Crystal & Space group & Theory & Cell volume per atom [Å³ per atom] \\
\hline
Rb$_2$Ga(IO$_3$)$_6$ & No. 148 & DFT-r2SCAN & 15.8 \\
LaRhIr$_2$B & No. 123 & DFT-r2SCAN & 15.7 \\
Na$_3$InV$_2$O$_8$ & No. 12 & DFT-r2SCAN & 13.2 \\
Sc$_4$GeSeS$_2$ & No. 10 & DFT-r2SCAN & 19.2 \\